Calculations on a neutral missing Al atom (13-fold site) in Co₃CuAl₄ in P4/mmm (32-atom cell) with DFT (r2SCAN) yield a mean outward shift of the defect site's first shell of neighbours of -0.062 Å and a largest shift of a host atom of 0.165 Å.
With DFT (r2SCAN), we obtain for K₃Na₃AsP₂H₃ in R3 a hole mass (harmonic mean over directions) of 1.022 m_e, a shear modulus (Hill average) of 9.23 GPa, a Young's modulus (Hill average) of 23.76 GPa, a highest zone-centre vibration of the computed cell of 2242 cm⁻¹, a Poisson's ratio (Hill average) of 0.287 and a longitudinal speed of sound in a polycrystal of 4.009 km/s.
Calculations on the (11-20) face of SrAl in R-3m (4.5 Å film) with DFT (r2SCAN) yield a mean distance to the nearest neighbour of 2.903 Å, a distance between the film's outermost nuclei of 2.205 Å and a shortest distance between two atoms of 2.558 Å.
With r²SCAN+SOC, we obtain for Au₃Sn₂Bi in P2₁/m (remark: doubtful: it includes the strain energy of another functional's geometry) an energy of formation of -0.04 eV/atom.
Calculations on TiAl₈ in I4/mmm with DFT-PBEsol yield a volume of 16.1 Å³/atom.
With HSE06+D3(BJ), we obtain for Au replacing Pd in PdNb₂S₄Se₂ in C2/m (1 in 5) a substitution energy of 1.44 eV.
Calculations on Y₃Sc₃In₂N₈ in R-3m with DFT (r2SCAN) yield a lattice constant a of 3.333 Å and a lattice constant c of 64.35 Å.
Calculations on a neutral missing Hf atom in ordered Hf₀.₅Zr₀.₅V₂ in F-43m (24-atom cell) with hybrid DFT (HSE06) yield a density of states within about 0.4 eV of the Fermi level of 0.931 states/eV per atom.
With DFT (r2SCAN), we obtain for a neutral Sn-on-Ag antisite in MgAg₂Sn in P4/mmm (32-atom cell, from the pure elements) a defect formation energy of 0.79 eV.
With DFT-PBEsol, we obtain for the (11-20) surface of RuB in P-6m2 (7.1 Å film) a density of states within about 0.2 eV of the Fermi level of 0.562 states/eV per atom.
With PET-OMat-S (machine-learned potential), we obtain for Mg3LaAl8 in P3m1 a shear modulus (Hill average) of 22.44 GPa, a Young's modulus (Hill average) of 60.35 GPa, an elastic constant C11 of 89.82 GPa, an elastic constant C12 of 53.12 GPa, an elastic constant C13 of 47.99 GPa and an elastic constant C33 of 105.5 GPa.
With DFT-PBEsol, we obtain for the (010) surface of CaNiAl in Pbcm (15.0 Å film) a work function of 3.11 eV.